{"formula": "Σ67 (972)[-111] symmetric tilt grain boundary in fcc Rh", "xc": "DFT-r2SCAN", "shortest Rh-Rh contact [Å]": 2.35}